Simulation summary

At the SevenNet-l3i5 (machine-learned potential) level, Sn2TiSiO8 in P3m1 (remark: doubtful: the cell and its end members may not have kept one structure) shows an excess enthalpy over a mechanical mixture of P3m1 TiSi3O8 and P3m1 TiSn3O8 of 9.489 meV/atom.